First-principles data

Formula	Space group	Case	Functional	Remark	Result
gaseous PH2(OH)	-	name: hydroxyphosphine	ωB97M-V//ωB97X-D3(BJ)	not checked against measurements	VIE 9.99 eV; IE_ad 9.18 eV
CH3C(CH)CH* → CH3C(C)CH* + H* on the N-terminated ε-TaN(10-11) surface	-	-	optB88-vdW//rev-vdW-DF2	not checked against measurements	reaction energy relative to isolated adsorbed species, without coadsorbate interactions -0.10 eV
Si(110) surface with all other sites capped by H	-	band of the rock of SiH2 bonded to Cl and Si (mixed with the motion of the slab's own bonds; Si-Cl stretch of Cl bonded to Si; one mode per cell) at the reacting site after the step SiH2Cl2(g) → SiH2Cl* + Cl* (at two bonded surface atoms (bare Si and bare Si)), 1.3 nm² cell	r²SCAN+rVV10	the product may have lower forms	band position (harmonic approximation) 491 cm⁻¹
C	Fd-3m	B on C's site at the 30° Shockley partial, Burgers vector 1/6⟨112⟩, line along ⟨110⟩, glide plane (111), core structure: glide set, with its core atoms paired along the line, one defect per 10.1 Å of line	r2SCAN	not checked against measurements	charge transition level ε(0/-1) at the dislocation core, relative to the bulk VBM 0.33 eV
low quartz (SiO2)	-	Bi_Si	DD-RSH-CAM	this method missed its lab check on levels	zero-phonon line (ZPL) for electron capture at q = 0 5.80 eV; relaxation energy for electron capture in charge state 0 1.72 eV; average phonon energy ⟨ħω⟩ for electron trapping at a defect of charge 0 85 meV; classical electron capture barrier ΔEb (initial charge 0) 2.43 eV; PL band maximum ħω_max for radiative capture of a CBM electron in charge state 0 4.09 eV; spectral width of the emission at room temperature (e⁻ capture, initial q = 0) 0.93 eV
HI adsorbed on hydroxylated m-HfO2(-111), 2.3 terminal + 2.3 bridging OH nm⁻²	-	coverage 0.76 per nm², intact	RPBE-D3//r²SCAN+rVV10	not checked against measurements; at best metastable, as a reacted form is lower in r2SCAN+rVV10	E_slab+ads − E_slab − E_ads,free -0.43 eV
6-layer stack of InSe in AbbA BccB AbbA BccB AbbA BccB stacking	-	sites lettered from the bottom, anions in capitals	r²SCAN+rVV10	not checked against measurements	valence band edge vs. the vacuum level above the top surface (at 0.07 of the way along Γ→K) -5.642 eV; contribution of layer 1 from the bottom to the valence band maximum 7 %; contribution of layer 2 from the bottom to the valence band maximum 17 %; contribution of layer 3 from the bottom to the valence band maximum 26 %; contribution of layer 4 from the bottom to the valence band maximum 26 %; contribution of layer 5 from the bottom to the valence band maximum 18 %
cubic TiC	Fm-3m	Si diffusion by exchange with a vacancy, on Ti's site, paired with a vacancy of Ti	r2SCAN	not checked against measurements	impurity–vacancy binding energy (positive if attractive) 0.89 eV
aqueous cleavage of the Si-Si bond of SiH3-SiH3 (a cluster model of silicon) by water (helped by H3PO4)	-	3 further explicit waters, etchant at 1 mol/L, direct path with no adduct	PBE0-D3(BJ)/SMD//B3LYP-D4	this method missed its lab check	Gibbs free energy barrier at 25 °C (largest rise from the reactants or any preceding minimum) 138.1 kJ/mol; decadic logarithm of the Eyring–Polanyi rate per bond in s⁻¹ at 25 °C with etchant at 1 mol dm⁻³ -11.4
gas-phase reaction Mo(NtBu)2(StBu)2 → Mo(NtBu)2(SH)(StBu) + Me2C=CH2	-	-	ωB97M(2)//PBE0-D3(BJ)	not checked against measurements	reaction enthalpy at 298 K 85.8 kJ/mol
amorphous In-Zn-O with In:Zn = 5:1	-	In atom (neighbours O at 2.06, 2.07, 2.13 and 2.16 Å; H at 1.83 Å; nearest metal Zn at 3.04 Å; 1.83 Å from the defect) at an O vacancy holding two H (charge 0; as two H on metals; the missing O was bonded to 3 In; nearest metals In at 2.0 Å, In at 2.1 Å, In at 2.3 Å, In at 2.8 Å and In at 3.3 Å)	r²SCAN ΔSCF	not checked against measurements; a learned potential made the glass	core-electron binding energy shift ΔCEBE of In 3d from the In mean in the defect-free film 0.00 eV
Mg and Ta co-doped wurtzite AlN (25% and 12.5% of cation sites, respectively)	-	(0001) film at -1% biaxial strain, one quasi-random Al30Mg12Ta6N48 cell, lowest unconstrained path found for polarization reversal in 48 formula units	PBEsol	not checked against measurements	energy barrier for polarization reversal 61.7 meV per formula unit